First-principles data

When Cd2LaInSi [I4mm] is calculated with PET-MAD-S 1.6 (machine-learned potential), the GH is 28.06 GPa, the VRH Young's modulus is 74.14 GPa, the C11 is 110.1 GPa, the C12 is 51.63 GPa, the C13 is 49.19 GPa and the C33 is 101.5 GPa.
When MnFeCo3Ni3 [C2/m] is calculated with r2SCAN meta-GGA, the net magnetization is 1.69 μB/atom.